{"formula": "Ru2FePd5", "sg": "I4/mmm", "xc": "DFT-LDA", "remark": "not the ground state", "mean atomic volume [A^3/atom]": 13.6}